We ran DFT (LDA) on ZnHg₆S₇ (I4̄m2) (pressure: 1 GPa) and found that its relative volume change is -1.386 %. When ScPb2SbO6 (P4/mmm) (at 8 GPa) is calculated with DFT-PBE, the relative volume change is -4.928 %. We ran DFT-PBE on GaAlSb2 (P-4m2) (at 1 GPa) and found that its relative volume change is -1.989 %. When ZrTa3Nb4N8 (P3m1) (at 3 GPa) is calculated with DFT-r2SCAN, the relative volume change is -0.886 %.